Calculated properties

quadruple perovskite SrCu3Fe4O12; r²SCAN+U; bulk modulus B_0 198 GPa